Simulation summary

At the r2SCAN on r2SCAN+rVV10 geometries level, a surface Hf atom (bonded to 6 O, and to N of the adsorbate; 3.2 Å below the adsorbate-free surface's top heavy atom) beside intact adsorbed SiH3(NMe2) on amorphous HfO2 surface with OH at an areal density of 6.7 nm⁻² (adsorbed at a surface density of 0.84 × 10¹⁴ per cm²) (remark: one small patch, and a learned potential made the glass) shows a ground-state q_Bader(Hf) of 2.62 e and a final-state Bader charge of Hf, including the core-hole charge of 2.75 e.